Task: estimate the B3LYP result for PbFeO(BO3) (Pnma, orthorhombic) (remark: in its own antiferromagnetic order).
Answer: magnetic moment 0.00 μB/atom

Q: What does LAK give for β′-Ni2TiAl?
A: The spin moment of Ni is 0.57 μB.